Simulation summary

When Sc3InN4 (space group I4/mmm) (at 1.5 GPa) is calculated with DFT (r2SCAN), the change in volume is -0.717 %.